DFT results

- stannite Cu2HgGeS4 (I-42m), Se substituting for Cu, 1 in 8: r2SCAN meta-GGA (remark: doubtful) substitutional energy 2.6 eV
- Rb2Cd5As4 (Cmcm), In_Cd (site 3 of 3), 1 of 20 replaced: vdW-DF2 substitutional energy 0.1 eV
- Zr3O (P6322), Sc_Zr, 1 of 18 replaced: r2SCAN meta-GGA substitutional energy -0.1 eV
- Ba2LaRuO6 (P-1), Hf_La, 1 of 4 replaced: r2SCAN meta-GGA (remark: not the ground state; doubtful) substitutional energy -1.3 eV